Simulation summary

La3PS6 (Cmc21) | r2SCAN+rVV10 | K/G 2.71 | vl 4.24 km s⁻¹ | transverse sound velocity 2.11 km s⁻¹ | average speed of sound 2.37 km s⁻¹ | Debye temp. 235 K | minimum lattice thermal conductivity κ_min 0.52 W/m-K
Zr2MnAg (#123) | DFT (r2SCAN) (remark: metallic, and in good metals electrons carry most of the heat) | K/G 2.25 | vl 4.51 km s⁻¹ | transverse sound velocity 2.38 km s⁻¹ | average speed of sound 2.67 km s⁻¹ | Debye temp. 295 K | minimum lattice thermal conductivity κ_min 0.72 W/m-K
Cr4OF11 (#5) | r2SCAN+U | K/G 0.99 | vl 5.48 km s⁻¹ | transverse sound velocity 3.60 km s⁻¹ | average speed of sound 3.94 km s⁻¹ | Debye temp. 521 K | minimum lattice thermal conductivity κ_min 1.4 W/m-K
CoAu3Zn4 (#123) | DFT (r2SCAN) (remark: metallic, and in good metals electrons carry most of the heat) | K/G 4.01 | vl 3.75 km s⁻¹ | transverse sound velocity 1.62 km s⁻¹ | average speed of sound 1.83 km s⁻¹ | Debye temp. 222 K | minimum lattice thermal conductivity κ_min 0.65 W/m-K